DFT-LDA gives AlB6N7 (space group Fmm2, no. 42) an orientationally averaged effective hole mass (harmonic average) of 1.107 m₀.

GGA-PBEsol predicts that MnAl2Te4 (space group I-42m) (+5.4% shear strain between [001] and [100]) has an orientationally averaged effective hole mass (harmonic average) of 0.714 m₀ and a largest atomic spin magnetic moment of 4.119 μB.

GGA-PBEsol predicts that arsenopyrite-type RuSbS has an orientationally averaged effective hole mass (harmonic average) of 0.592 m₀.

rev-vdW-DF2 gives tantalum pentoxide (space group Cmmm, no. 65) an orientationally averaged effective hole mass (harmonic average) of 2.028 m₀.

DFT-LDA predicts that rutile MnF2 (space group P42/mnm) (remark: doubtful) has an orientationally averaged effective hole mass (harmonic average) of 6.239 m₀.

When Bi2Te3 (R-3m) is measured, the hole mass is 0.2 m_e (300 K). PBE+D3(BJ) predicts that bismuth telluride (space group R-3m, no. 166) (remark: doubtful: the gap is so narrow that the bands may be inverted) has an orientationally averaged effective hole mass (harmonic average) of 0.055 m₀.

GGA-PBE predicts that TaSbO5 (space group Pmc21, no. 26) (remark: doubtful) has an orientationally averaged effective hole mass (harmonic average) of 3.165 m₀.

GGA-PBEsol predicts that Pb3Ta2O8 (space group C2, no. 5) has an orientationally averaged effective hole mass (harmonic average) of 1.259 m₀.

WC gives YIn2N3 (space group Immm, no. 71) an orientationally averaged effective hole mass (harmonic average) of 0.448 m₀.

PBE+D3(BJ) predicts that Mg2H2SiO5 (space group Imm2, no. 44) has an orientationally averaged effective hole mass (harmonic average) of 5.159 m₀.

GGA-PBE predicts that TiSiO4 (space group P63mc) (remark: doubtful) has an orientationally averaged effective hole mass (harmonic average) of 1.826 m₀.

GFN1-xTB (tight binding) gives SnSi11 (space group Cm) (-2.25% uniaxial strain along [001], other dimensions held) an orientationally averaged effective hole mass (harmonic average) of 0.267 m₀, an energy difference ΔE with respect to the unstrained lattice of 5.577 meV atom⁻¹ and a longitudinal stress in uniaxial tension (+) or compression (−) of -3.571 GPa.